UWC$_2$(001) surface in Pnma, orthorhombic, 5.5 Å thin film | r²SCAN | work function 4.88 eV
rock-salt NbC in Fm-3m, Na substituting for Nb, 1 in 16 | LDA (remark: doubtful: it includes the strain energy of another functional's geometry) | substitution energy 4.26 eV
Al2GeTe in I-42d | PBEsol | calculated smallest direct gap 0.985 eV
Sr2BiSbO4BrCl in Pm | r²SCAN | volume 22.2 Å³/atom
Ca3Ag8 in Im-3m, Pd substituting for Ag (6-fold site), 1 in 32 | mBEEF | substitution energy -0.44 eV
RbNaMg$_2$P$_2$ in P4mm, tetragonal, neutral missing P atom (VP) (site 1 of 2), simulation box of 24 atoms | mTASK (remark: doubtful) | net spin moment of the cell 1.001 μB
TlSbTe2 in C2/m | PBEsol (remark: doubtful: it relaxed to a cell whose proportions differ from the given one's by over 8%) | shear modulus (Hill average) 21.99 GPa | Young's modulus (Hill average) 54.94 GPa | Poisson's ratio (Hill average) 0.249 | longitudinal speed of sound in a polycrystal 2.973 km/s | transverse speed of sound in a polycrystal 1.719 km/s | elastic Debye temperature 178.2 K
PtPS in P2$_1$3, cubic, Se replacing S (SeS), 1 in every 16 substituted | r2SCAN+SOC | density of states within about 0.4 eV of the Fermi level 0.466 states/eV per atom
Ag$_3$CuAl$_2$, (110)-cut slab, film thickness ~9 Å, plane indexed on the ordered lattice | HSE06 | work function 4.43 eV
Ca2HfPt4Ga3 in P-4m2, neutral Hf-on-Pt antisite (site 1 of 3), 30-atom cell | r²SCAN | mean outward shift of the defect site's first shell of neighbours 0.162 Å | largest shift of a host atom 0.183 Å
WRh$_7$ in Fm$\bar{3}$m, cubic, neutral missing Rh atom (VRh) (next to 12 Rh), simulation box of 32 atoms | r2SCAN-L | density of states within about 0.4 eV of the Fermi level 1.147 states/eV per atom
ScTiIr in P31m, neutral Ir vacancy (9-fold site), 27-atom cell | LDA | density of states within about 0.4 eV of the Fermi level 1.121 states/eV per atom
Sc2IrInO8 in Cmmm, neutral Sc vacancy, 24-atom cell | r²SCAN (remark: doubtful: the average over energy may be far from the value at the Fermi level itself, and can even change the other way) | density of states within about 0.4 eV of the Fermi level 0.433 states/eV per atom
CeSi$_2$(110) surface in I4$_1$/amd, tetragonal, 5.7 Å thin film | r2SCAN+SOC | work function 3.61 eV
Sc5GeSeS4 in C2/m | PET-OMAD-S (machine-learned potential) | volume 19.6 Å³/atom
Cu$_4$MoWSe$_8$ in I$\bar{4}$m2, tetragonal | r2SCAN+rVV10 | volume 23.9 Å³/atom
BaThSb$_2$(11$\bar{2}$0) surface in R$\bar{3}$m, rhombohedral, 4.6 Å thin film | r²SCAN | ionization energy 4.13 eV
LaNi$_2$Si$_2$ in P4/nmm, tetragonal | MS1 | density of states within about 0.2 eV of the Fermi level 0.609 states/eV per atom
Ti3TaCoAl5 in P4mm | r2SCAN+rVV10 (remark: doubtful: it includes the strain energy of another functional's geometry) | formation energy -0.43 eV/atom
Mg$_4$GaSn, (101)-cut slab, ~11 Å thick ({111} of the parent cubic lattice), outermost Mg replaced by Al | PBEsol (remark: doubtful) | density of states within about 0.2 eV of the Fermi level 0.360 states/eV per atom
Pb2HgS3 in C2/m, (100) surface, 12.0 Å film | HSE06 | calculated band gap 1.85 eV
MgY$_3$N in Pm$\bar{3}$m, cubic, neutral O interstitial defect (O$_{i}$), simulation box of 40 atoms | r²SCAN | largest shift of a host atom 0.082 Å
chalcopyrite AgAlS$_2$ in I$\bar{4}$2d, tetragonal, Bi replacing S (BiS), 1 in every 16 substituted | PBEsol | net spin moment of the cell 1 μB | largest spin moment on one atom 0.225 μB
MoCo5Pt6 in Immm | EAM (force field) | shear modulus (Hill average) 64.29 GPa | Young's modulus (Hill average) 176.7 GPa | Poisson's ratio (Hill average) 0.375 | longitudinal speed of sound in a polycrystal 4.445 km/s | transverse speed of sound in a polycrystal 1.990 km/s | elastic Debye temperature 282.0 K